DFT results

vacancy-containing ZrO2, antipolar o-phase (Pbca), 1.56% of O lattice sites unoccupied without compensation, epitaxially constrained to the polar phase's +2% biaxially strained (111) plane, in its own most stable orientation, Zr32O63 cell; r2SCAN+rVV10; average QTAIM atomic charge of Zr: 2.65 e; average QTAIM atomic charge of O: -1.35 e